* Sr$_{4}$Ag$_{2}$HgCd$_{3}$V$_{6}$O$_{24}$ (C2/c), temperature: 300, doping: 20: r2SCAN's bands with HSE06's correction to the gap (with spin-orbit coupling) calculated band gap with spin-orbit coupling, negative for an overlap 3.63 eV